Calculated properties

With PET-MAD-S 1.6 (machine-learned potential), we obtain for AlKFr₂Cl₆ in Fm3̄m a longitudinal wave velocity of the polycrystalline aggregate of 3.120 km/s, a vt (polycrystal) of 1.727 km/s and a Debye characteristic temperature from elastic data of 183.3 K.
Calculations on Sc2Zr2Se5S in Pm with PBEsol yield a longitudinal wave velocity of the polycrystalline aggregate of 4.317 km/s, a vt (polycrystal) of 2.665 km/s and a Debye characteristic temperature from elastic data of 308.5 K.